Computed values

compound	case	functional	remark	Fermi contact term for ⁶⁹Ga [MHz]	b(⁶⁹Ga) (axial hf term, A∥ = a + 2b) [MHz]
wurtzite gallium nitride	hydrogen at an interstitial site adjacent to a manganese-for-gallium substitution, charge +1, spin 2, about Cs symmetry, nucleus: Ga with 4 N at 1.91 to 1.99 Å and 1 Mn at 2.72 Å, 2.72 Å from the atom with the most spin, mean of 2 alike	HSE06	the isotropic part lacks core polarization	7.81	0.97